Computed values

When Ir(CH2CHCH2)3(ads) → Ir(CH2CHCH2)2(CH2CCH2)(ads) + H(ads) on Ir(111) at a CH2CHCH2 precoverage of 3.1 nm⁻² (slab cell with a surface area of 1.61 nm²) is calculated with harmonic transition-state theory on rev-vdW-DF2 (remark: this method missed its lab check on clean surfaces' barriers; may be too fast, as any rise to the separated fragments isn't counted), the log₁₀ of the forward rate constant k_f (s⁻¹) at 200 °C is 7.6, the log₁₀ of the forward rate constant k_f (s⁻¹) at 300 °C is 8.7 and the log₁₀ of the forward rate constant k_f (s⁻¹) at 400 °C is 9.5.
When CH3OH* → CH3* + OH* on ruthenium(0001) with a preadsorbed chd layer of 1.9 molecules per nm² (1.59 nm² cell, chd: 1,3-cyclohexadiene) is calculated with harmonic transition-state theory on r2SCAN+rVV10//rev-vdW-DF2 (remark: the same calculation in rev-vdW-DF2 missed its lab check on clean surfaces' barriers; a structure isn't fully relaxed), the log₁₀ of the forward rate constant k_f (s⁻¹) at 200 °C is 0.6, the log₁₀ of the forward rate constant k_f (s⁻¹) at 300 °C is 3.1, the log₁₀ of the forward rate constant k_f (s⁻¹) at 400 °C is 4.8, the log10 of the reverse reaction rate per site in s⁻¹ at unit coverages and 300 °C is -7.0 and the log10 of the reactive sticking coefficient at 300 °C, neglecting site blocking by the layer is -7.2.
When H loss from AlH(CH3)2* to give Al(CH3)2* and H* on the Al-terminated (001) facet of θ-CuAl2 already covered by 6.8 I adatoms per nm² (slab cell with a surface area of 1.46 nm²) is calculated with harmonic transition-state theory on rev-vdW-DF2 (remark: this method missed its lab check on clean surfaces' barriers; the surface itself rearranges; an adsorbed state may be short-lived; the layer rearranges into a higher form than its reference, and a lower one may exist), the log₁₀ of the forward rate constant k_f (s⁻¹) at 200 °C is 5.7, the log₁₀ of the forward rate constant k_f (s⁻¹) at 300 °C is 7.0 and the log₁₀ of the forward rate constant k_f (s⁻¹) at 400 °C is 7.9.
When the reaction CH2OH* → CH2* + OH* on Rh(100) is calculated with harmonic transition-state theory on rev-vdW-DF2 (remark: this method missed its lab check on barriers), the log₁₀ of the forward rate constant k_f (s⁻¹) at 200 °C is 7.4, the log₁₀ of the forward rate constant k_f (s⁻¹) at 300 °C is 8.3, the log₁₀ of the forward rate constant k_f (s⁻¹) at 400 °C is 9.0 and the log10 of the reverse reaction rate per site in s⁻¹ at unit coverages and 300 °C is 2.2.
When bond scission in adsorbed N(CH3)2 yielding CH3NCH2* + H* on the Ni/Si termination of NiSi(010) (Miller indices for b < a < c) is calculated with harmonic transition-state theory on rev-vdW-DF2 (remark: this method missed its lab check on barriers; the barrier may be too low, as DFT didn't follow the whole path), the log₁₀ of the forward rate constant k_f (s⁻¹) at 200 °C is 6.6, the log₁₀ of the forward rate constant k_f (s⁻¹) at 300 °C is 7.8, the log₁₀ of the forward rate constant k_f (s⁻¹) at 400 °C is 8.6 and the log10 of the reverse reaction rate per site in s⁻¹ at unit coverages and 300 °C is 3.1.
When the reaction Mo(C6H6)* + O* → Mo* + cyclo[CH(O)CHCHCHCHCH]* on Mo(321) is calculated with harmonic transition-state theory on optB88-vdW//rev-vdW-DF2 (remark: the same calculation in rev-vdW-DF2 missed its lab check on barriers; an adsorbate's ring lies on the surface, and has nearly left its metal; the barrier may be far too high, as the path may not begin at the reactant's lowest pose; the path's real top is probably higher; only an estimate, as no saddle converged), the log10 of the site-normalized forward rate constant in s⁻¹ at unit coverages, 200 °C is -12.6, the log10 of the site-normalized forward rate constant in s⁻¹ at unit coverages, 300 °C is -8.0 and the log10 of the site-normalized forward rate constant in s⁻¹ at unit coverages, 400 °C is -4.8.
When dissociation of surface-bound cyclo[CH(CH2CH3)CH2CH2CH2CH2] into cyclo[C(CH2CH3)CH2CH2CH2CH2]* and H* on NiAl(100) terminated by Al is calculated with harmonic transition-state theory on r2SCAN+rVV10//rev-vdW-DF2 (remark: the same calculation in rev-vdW-DF2 missed its lab check on barriers; further bonds break past the saddle), the log₁₀ of the forward rate constant k_f (s⁻¹) at 200 °C is 1.4, the log₁₀ of the forward rate constant k_f (s⁻¹) at 300 °C is 3.2, the log₁₀ of the forward rate constant k_f (s⁻¹) at 400 °C is 4.6, the log10 of the reverse reaction rate per site in s⁻¹ at unit coverages and 300 °C is -0.7 and the log₁₀ of the surface reaction probability per collision from the gas phase at 300 °C is -8.7.
When the surface step SiH3SiH2SiH2* → SiH2SiH2* + SiH3* on molybdenum/silicon-terminated tetragonal MoSi2(110) is calculated with harmonic transition-state theory on optB88-vdW//rev-vdW-DF2 (remark: the same calculation in rev-vdW-DF2 missed its lab check on barriers; a bond is so stretched that an adsorbate may be little more than its pieces), the log₁₀ of the forward rate constant k_f (s⁻¹) at 200 °C is 8.8, the log₁₀ of the forward rate constant k_f (s⁻¹) at 300 °C is 9.5 and the log₁₀ of the forward rate constant k_f (s⁻¹) at 400 °C is 10.0.